Computed values

Crystal & System & Functional & Remark & E$_{onset}$(with defect) − E$_{onset}$(without defect) for the same atom's O K-edge absorption [eV] & Change in oxygen K-edge X-ray absorption centroid energy from that of the same atom without the defect [eV] \\
\hline
In-Ga-Zn oxide (amorphous, 3:1:2 metal atomic ratio) & O atom (neighbours Ga at 1.85 Å (which has 5 O), Zn at 1.97 Å (4 O), Zn at 2.02 Å (4 O), In at 2.25 Å (4 O); 2.87 Å from the defect) at an O vacancy (charge 0; the missing O was bonded to 2 In and 1 Ga; nearest metals In at 1.5 Å, In at 1.6 Å, Ga at 2.9 Å, Ga at 3.1 Å and In at 3.4 Å) & r2SCAN with half a core hole & such values missed their lab check; a learned potential made the glass; it may ionize in a larger cell; includes a lasting rearrangement of the glass & -0.87 & -0.10 \\
In-Ga-Zn oxide (amorphous, 2:1:1 metal atomic ratio) & O atom (neighbours Ga at 1.89 Å (which has 4 O), In at 2.11 Å (6 O), Zn at 2.14 Å (4 O), In at 2.25 Å (6 O); 3.95 Å from the defect) at an O vacancy (charge +2; the missing O was bonded to 2 In, 1 Ga and 1 Zn; nearest metals Zn at 2.2 Å, Ga at 2.4 Å, In at 2.4 Å, In at 2.6 Å and Zn at 3.5 Å) & r2SCAN with a full core hole & such values missed their lab check; a learned potential made the glass & 0.22 & 0.05 \\
In-Ga-Zn oxide (amorphous, 1:2:1 metal atomic ratio) & O atom (neighbours In at 2.05 Å (which has 5 O), In at 2.11 Å (5 O), In at 2.14 Å (4 O); 3.02 Å from the defect) at an O vacancy (charge 0; the missing O was bonded to 1 In and 2 Ga; nearest metals In at 1.6 Å, Ga at 1.7 Å, Ga at 2.9 Å, In at 3.1 Å and Zn at 3.4 Å) & r2SCAN with half a core hole & such values missed their lab check; a learned potential made the glass; includes a lasting rearrangement of the glass & -0.54 & 0.10 \\
amorphous In-Zn-O with In:Zn = 1:1 & O atom (of a hydroxyl; neighbours In at 2.09 Å (which has 5 O), Zn at 2.21 Å (5 O), In at 2.24 Å (6 O); H at 1.005 Å; 1.0 Å from the defect) at interstitial H (charge +1; as a hydroxyl; nearest metals In at 2.5 Å, In at 2.7 Å, In at 2.7 Å, Zn at 2.8 Å and Zn at 2.9 Å) & LAK with a full core hole on r2SCAN geometries & such values missed their lab check; a learned potential made the glass; includes a lasting rearrangement of the glass & 2.10 & 1.03 \\
amorphous In-Ga-O with In:Ga = 3:1 & O atom (neighbours Ga at 1.91 Å (which has 5 O), In at 2.09 Å (5 O), In at 2.35 Å (6 O), In at 2.40 Å (6 O); 2.88 Å from the defect) at an O vacancy (charge +2; the missing O was bonded to 2 In and 1 Ga; nearest metals In at 2.1 Å, Ga at 2.4 Å, In at 2.8 Å, In at 3.1 Å and In at 3.5 Å) & r2SCAN with a full core hole & such values missed their lab check; a learned potential made the glass; includes a lasting rearrangement of the glass & 0.09 & -0.43 \\
In-Ga-Zn oxide (amorphous, 5:1:3 metal atomic ratio) & O atom (of a hydroxyl; neighbours Ga at 1.96 Å (which has 4 O), In at 2.27 Å (6 O), In at 2.30 Å (6 O); H at 1.001 Å; 1.0 Å from the defect) at interstitial H (charge +1; as a hydroxyl; nearest metals Zn at 2.4 Å, In at 2.6 Å, Ga at 2.6 Å, In at 2.8 Å and In at 3.1 Å) & r2SCAN with a full core hole & such values missed their lab check; a learned potential made the glass & 1.78 & 1.23 \\
In-Ga-Zn oxide (amorphous, 1:3:2 metal atomic ratio) & O atom (of a hydroxyl; neighbours Ga at 1.97 Å (which has 4 O), Zn at 2.00 Å (4 O), Zn at 2.08 Å (4 O); H at 1.013 Å; 1.01 Å from the defect) at interstitial H (charge +1; as a hydroxyl; nearest metals Ga at 2.5 Å, Zn at 2.6 Å, Zn at 2.6 Å, Zn at 2.7 Å and Zn at 2.7 Å) & r2SCAN with half a core hole & such values missed their lab check; a learned potential made the glass & 2.16 & 1.46 \\
am-InGaZnO$_4$ & O atom (of a hydroxyl; neighbours In at 2.14 Å (which has 6 O), Zn at 2.21 Å (6 O); H at 0.981 Å; 0.98 Å from the defect) at interstitial H (charge +1; as a hydroxyl; nearest metals Zn at 2.5 Å, Zn at 2.5 Å, In at 2.6 Å, In at 2.8 Å and In at 3.1 Å) & LAK with a full core hole on r2SCAN geometries & such values missed their lab check; a learned potential made the glass; includes a lasting rearrangement of the glass & 1.21 & 0.73 \\
amorphous In-Ga-Zn oxide (In:Ga:Zn = 2:1:2) & O atom (of a hydroxyl; neighbours Zn at 2.03 Å (which has 5 O), Zn at 2.10 Å (4 O), In at 2.23 Å (5 O); H at 0.976 Å; 0.98 Å from the defect) at interstitial H (charge +1; as a hydroxyl; nearest metals Zn at 2.5 Å, Zn at 2.6 Å, In at 2.8 Å, Zn at 2.9 Å and Zn at 3.0 Å) & r2SCAN with a full core hole & such values missed their lab check; a learned potential made the glass & 2.40 & 0.80 \\
amorphous In-Ga-O with In:Ga = 1:1 & O atom (neighbours In at 2.04 Å (which has 6 O), In at 2.14 Å (5 O), In at 2.15 Å (7 O); 3.4 Å from the defect) at an O vacancy (charge 0; the missing O was bonded to 1 In and 2 Ga; nearest metals Ga at 1.4 Å, Ga at 1.6 Å, In at 2.6 Å, In at 3.8 Å and In at 3.9 Å) & r2SCAN with half a core hole & such values missed their lab check; a learned potential made the glass & -0.45 & 0.24 \\
amorphous In-Zn-O with In:Zn = 1:3 & O atom (of a hydroxyl; neighbours Zn at 1.97 Å (which has 4 O), Zn at 2.07 Å (4 O), Zn at 2.15 Å (4 O); H at 1.006 Å; 1.01 Å from the defect) at interstitial H (charge +1; as a hydroxyl; nearest metals Zn at 2.4 Å, Zn at 2.5 Å, Zn at 2.6 Å, In at 2.7 Å and Zn at 2.8 Å) & r2SCAN with half a core hole & such values missed their lab check; a learned potential made the glass; includes a lasting rearrangement of the glass & 1.84 & 1.19 \\
In-Ga-Zn oxide (amorphous, 3:1:1 metal atomic ratio) & O atom (of a hydroxyl; neighbours In at 2.13 Å (which has 6 O), In at 2.18 Å (6 O), In at 2.25 Å (6 O); H at 0.975 Å; 0.98 Å from the defect) at interstitial H (charge +1; as a hydroxyl; nearest metals In at 2.4 Å, In at 2.5 Å, In at 2.6 Å, Ga at 3.1 Å and In at 3.1 Å) & r2SCAN with a full core hole & such values missed their lab check; a learned potential made the glass & 2.43 & 1.07 \\